[TM] tetragonal Ti5Ta4Pt (space group P4/mmm): DOS within ~0.2 eV of E_F = 1.533 states/eV per atom
[PBEsol] hexagonal Cu6CoNi (space group P-6m2): DOS within ~0.2 eV of E_F = 0.571 states/eV per atom, largest single-site spin moment (m_max) = 1.547 μ_B
[r2SCAN] rhombohedral CaAgCl6 (space group R-3m), cell parameters taken from BaAgCl6: DOS within ~0.2 eV of E_F = 0.271 states/eV per atom
[HSE06] orthorhombic ordered Ge1.5Si1.5C2 (space group Imm2): DOS within ~0.2 eV of E_F = 0.076 states/eV per atom
[OFR2] monoclinic WAu2Ni2 (space group C2/m), cell parameters taken from WPt2Ni2: DOS within ~0.2 eV of E_F = 0.603 states/eV per atom
[r2SCAN-L] CoPdGe2Si2 (space group R-3m), on the lattice of RuPdGe2Si2: DOS within ~0.2 eV of E_F = 0.315 states/eV per atom
[HSE06] orthorhombic La2AgAuGa4 (space group Amm2): DOS within ~0.2 eV of E_F = 0.313 states/eV per atom
[r2SCAN] tetragonal NbMo8 (space group I4/mmm): DOS within ~0.2 eV of E_F = 0.500 states/eV per atom
[rev-vdW-DF2] tetragonal ordered CdS0.5Se0.5 (space group P4/nmm): DOS within ~0.2 eV of E_F = 0.177 states/eV per atom
[OFR2] hexagonal TiRuAs (space group P-62m): DOS within ~0.2 eV of E_F = 0.750 states/eV per atom
[PBEsol] hexagonal LaGe3 (space group P63/mmc) (remark: doubtful): DOS within ~0.2 eV of E_F = 0.369 states/eV per atom
[PBEsol+SOC] orthorhombic Fe5Al3 (space group Cmmm): DOS within ~0.2 eV of E_F = 0.972 states/eV per atom, largest single-site spin moment (m_max) = 2.006 μ_B, magnitude of the largest atomic orbital magnetic moment = 0.039 μ_B
[r2SCAN+D3(BJ)] monoclinic PdHF6 (space group C2/m) (remark: doubtful: the average over energy may be far from the value at the Fermi level itself, and can even change the other way): DOS within ~0.2 eV of E_F = 0.663 states/eV per atom
[LDA] MoRu5 (space group Cmmm): DOS within ~0.2 eV of E_F = 1.084 states/eV per atom
[PBEsol] Hg2CdTe3 (space group I4/mmm): DOS within ~0.2 eV of E_F = 0.501 states/eV per atom
[r2SCAN] orthorhombic Fe3PtPd2Ni2 (space group Amm2), (010) in-plane biaxial strain of +1%: DOS within ~0.2 eV of E_F = 0.625 states/eV per atom, spin polarization near the Fermi level = -57.58 %, largest single-site spin moment (m_max) = 3.267 μ_B
[BEEF-vdW] Sc4P3S (space group Cmmm): DOS within ~0.2 eV of E_F = 0.233 states/eV per atom
[r2SCAN] niobium indium carbide MAX phase: DOS within ~0.2 eV of E_F = 0.421 states/eV per atom
[r2SCAN] trigonal Rh5Co (space group P-3m1), (0001) in-plane biaxial strain of -0.5%: DOS within ~0.2 eV of E_F = 1.175 states/eV per atom, spin polarization near the Fermi level = -13.34 %, largest single-site spin moment (m_max) = 2.154 μ_B
[HSE06] rhombohedral AgInSeTe (space group R3m), +2.4% biaxial strain parallel to (0001), zero out-of-plane strain: DOS within ~0.2 eV of E_F = 0.177 states/eV per atom
[PBEsol+SOC] Co3Pd5 (space group P4/mmm): DOS within ~0.2 eV of E_F = 1.045 states/eV per atom, largest single-site spin moment (m_max) = 1.963 μ_B, magnitude of the largest atomic orbital magnetic moment = 0.102 μ_B
[r2SCAN] tetragonal TaNbNi (space group P4/nmm), cell parameters taken from TaNbPd: DOS within ~0.2 eV of E_F = 0.932 states/eV per atom
[PBEsol] orthorhombic Nb3Ta2W3 (space group Immm): DOS within ~0.2 eV of E_F = 0.823 states/eV per atom, Hill-averaged shear modulus G_H = 69.16 GPa, E_Hill = 188.9 GPa, isotropic Poisson ratio (VRH) = 0.366, longitudinal acoustic velocity (polycrystalline average) = 4.703 km/s, aggregate shear-wave velocity V_S = 2.164 km/s
[v2-sregTM] Ni2Pd2SbAs (space group P4mm): DOS within ~0.2 eV of E_F = 0.743 states/eV per atom